compound & symmetry & method & result \\
\hline
In4Sb3P & Pmm2 & HSE06+D3 & atomic volume 31.0 Å³/atom \\
VNi$_{12}$Ge$_3$ & Im$\bar{3}$m & r2SCAN & D$_{calc}$ 9.20 g/cm³; formation energy with respect to competing phases 8 meV/atom; cohesive energy (E$_{coh}$) 4.74 eV per atom; density of states at the Fermi level 0.36 per eV per atom \\